Simulation summary

B2GP-PLYP-D3(BJ)//ωB97X-D3(BJ) predicts that gaseous Si(nBu)F3 (name: butyltrifluorosilane) (remark: not checked against measurements) has a vertical ionization energy of 11.33 eV and an adiabatic ionization energy of 10.25 eV. CCSD(T)//ωB97X-D3(BJ) predicts that gaseous RuCl (name: ruthenium monochloride) (remark: not checked against measurements; includes a large, rough spin-orbit shift) has a vertical ionization energy of 8.22 eV, an adiabatic ionization energy of 8.12 eV and an electron affinity E(optimized neutral) − E(optimized anion) of 1.57 eV. r²SCAN-D4//ωB97X-D3(BJ) predicts that gaseous [LiBr]2 (name: lithium bromide dimer) (remark: not checked against measurements) has a vertical ionization energy of 9.44 eV, an adiabatic ionization energy of 8.70 eV, a vertical electron affinity (VEA) of 0.21 eV, an AEA (anion rearranges) of 0.27 eV and a vertical detachment energy (VDE) of the structurally rearranged anion of 1.48 eV. CCSD(T)//ωB97X-D3(BJ) gives gaseous SnClBr3 (name: tribromochlorotin) (remark: not checked against measurements) a vertical ionization energy of 11.09 eV, an adiabatic ionization energy of 10.47 eV, a vertical electron affinity (VEA) of 1.48 eV, an electron affinity E(optimized neutral) − E(optimized anion) of 2.51 eV and a vertical detachment energy (VDE) of the anion of 3.46 eV.